Calculated properties

According to DFT (r2SCAN), a (010)-oriented surface of Ca₂Mn₂P₂N (C2/m, monoclinic) (film 7.4 angstroms in thickness) (remark: doubtful) has a density of states within about 0.2 eV of the Fermi level of 0.332 states/eV per atom, a spin polarisation near the Fermi level of -38.45 % and a largest spin moment on one atom of 3.045 μB. According to DFT-PBEsol, a (110)-oriented surface of Mg₅Ni (P4/mmm, tetragonal) (film 8.8 angstroms in thickness) has a density of states within about 0.2 eV of the Fermi level of 0.584 states/eV per atom. At the vdW-DF3-opt2 level, a (110)-oriented surface of Pt₄AuCu (P4/mmm, tetragonal) (film 3.9 angstroms in thickness) shows a density of states within about 0.2 eV of the Fermi level of 1.722 states/eV per atom. At the vdW-DF2 level, a (311)-oriented surface of Cu3Au-type Pt₃Sn (film 3.6 angstroms in thickness) shows a density of states within about 0.2 eV of the Fermi level of 0.887 states/eV per atom. According to DFT (LDA), a (112̄0)-oriented surface of dibarium nitride (R3̄m, rhombohedral) (film 5.9 angstroms in thickness) has a density of states within about 0.2 eV of the Fermi level of 0.630 states/eV per atom. At the HSEsol level, the (10-10) surface of SrIn5 (P6/mmm) (13.4 Å film) shows a density of states within about 0.2 eV of the Fermi level of 0.568 states/eV per atom. At the hybrid DFT (HSE06) level, a (100)-oriented surface of ordered Ta₀.₅Nb₀.₅C (P4/nmm, tetragonal) (film 9.4 angstroms in thickness) shows a density of states within about 0.2 eV of the Fermi level of 0.265 states/eV per atom. At the optB88-vdW level, a (110) film of Sc5GeS4 (about 12 Å thick ({210} on the underlying cubic axes)) shows a density of states within about 0.2 eV of the Fermi level of 0.504 states/eV per atom. According to TASK, a (001) film of Ca₈Mg₂Rh (slab thickness of about 13 Å, indexed in the ordered cell, Ca atoms nearest the surface replaced with Ba) has a density of states within about 0.2 eV of the Fermi level of 0.872 states/eV per atom. At the BEEF-vdW level, a (101̄0)-oriented surface of ZrNi₂Si (P6₃/mmc, hexagonal) (film 6.8 angstroms in thickness) shows a density of states within about 0.2 eV of the Fermi level of 0.891 states/eV per atom. At the r2SCAN+D3(BJ)+SOC level, the (010) surface of Mg2Y2Cu (Ibam) (13.5 Å film) shows a density of states within about 0.2 eV of the Fermi level of 0.898 states/eV per atom. At the r2SCAN-L level, the (100) surface of CaIrGa3 (I4mm) (8.4 Å film) shows a density of states within about 0.2 eV of the Fermi level of 0.543 states/eV per atom.